{"compound": "AlN(10-10), with one NH2 on each top Al and one H on each top N", "system": "reaction N-AlCl2* + NH2 → N-AlCl(NH2)* + Cl (ligand's substitution by a radical; following N-H* + AlCl3 → N-AlCl2* + HCl; the grafted Al is bonded to one N and two NH2 of the surface), 0.93 nm² cell", "method": "r2SCAN+rVV10", "highest occupied level of the slab (before the step, relative to vacuum) [eV]": -6.15, "lowest unoccupied level of the slab (before the step, relative to vacuum) [eV]": -2.15, "change in the cell's outward dipole (at the transition state, from the surface before the step) [e Å]": 0.48}